Calculated properties

cubic lanthanum(III) oxide, W substitutional on La (W_La), on the 24d site with 6 O neighbours at a mean 2.45 Å
functional: hybrid DFT (HSE06)
remark: spin-orbit coupling matters here, and is left out; less sure for a partly filled d or f shell; r2SCAN misplaces the host's 4f levels; the host's gap may be too narrow
(+/0) donor level above the valence band: 4.01 eV
donor ionization energy (+/0): 0.93 eV
acceptor ionization energy (0/−): 4.39 eV
(0/−) acceptor level below the conduction band: 0.55 eV